First-principles data

Formula & Symmetry & System & Theory & Remark & E_f [eV] \\
\hline
NbIrCo2 & P4/mmm & neutral Nb vacancy, 32-atom cell, from the pure elements & mBEEF & doubtful: it includes the strain energy of another functional's geometry & 4.9 \\
Si6C5Ge & C222 & neutral silicon-on-germanium antisite defect (Si_Ge), 48-atom simulation cell, with respect to the elemental phases & r²SCAN & - & -0.3 \\
Sn2AsTe & P-3m1 & neutral tin-on-arsenic antisite defect (Sn_As) (site 1 of 2), 36-atom simulation cell, with respect to the elemental phases & HSE06 & doubtful: it includes the strain energy of another functional's geometry & 0.3 \\
In5AlAs2Sb4 & Pmm2 & neutral indium-on-antimony antisite defect (In_Sb) (site 4 of 4), 24-atom simulation cell, with respect to the elemental phases & PBEsol & doubtful & 0.0 \\